Simulation summary

Crystal & System & Theory & Total spin-up minus spin-down population of the Nb atoms [electrons] & Total spin-up minus spin-down population of the O atoms [electrons] & Total spin-up minus spin-down population of the Zr atoms [electrons] \\
\hline
m-zirconia & Nb substituting for Zr ($\mathrm{Nb_{Zr}}$), spin-1 center in the -1 charge state, symmetry close to C1 & PBEsol on HSE06 geometries & 1.24 & 0.47 & 0.28 \\